DFT results

1. Ni8PdAuSn2 (P-1), at 2.5 GPa: PET-OMat-S (machine-learned potential) volume 13.0 Å³/atom
2. C6H6IP (P21/m), -1.6% uniaxial strain along [010]: optB88-vdW mean electron mass 1.16 m_e
3. Ni3Au4 (I4/mmm), no spin: GGA-PBEsol volume 14.1 Å³/atom
4. VSiC2 (P3m1, trigonal), +1% strain applied along the [11-20] axis: r²SCAN mean transverse strain -0.238 %